compound  theory  smallest distance between the centers of two waveguides for 633 nm light [nm]
orthorhombic perovskite barium metatitanate  MPB, on r2SCAN with the gap of HSE06  857